crystal, system, functional, remark, E_seg relative to a substitutional site in bulk CoSi₂ (negative if bound) [eV]
P substituting for Si at the Σ9 (221)[1-10] symmetric tilt grain boundary in fluorite CoSi2, "substituting on the most open Si site, one solute atom per 1.27 nm²", r2SCAN meta-GGA, not checked against measurements, 0.13